First-principles data

Crystal & Space group & Case & Theory & Result \\
\hline
HfZrMoRh & P4mm & Pd_Rh defect, substituted fraction x = 1/8 & r²SCAN+D3(BJ)-ATM+SOC & density of states within about 0.4 eV of the Fermi level 0.746 states/eV per atom \\
CaRuGa2 & Pnma & (010)-oriented surface, 10.2 Å slab & DFT (r2SCAN) & work function 3.94 eV \\
Ta2W2C3Si & C2/m & (010) surface, 7.7 Å film & DFT (PBEsol) & density of states within about 0.2 eV of the Fermi level 0.468 states/eV per atom \\
Ag4Zn5 & I4/mmm & (100)-oriented surface, 8.2 Å slab & DFT (LDA) & computed band gap 0.00 eV \\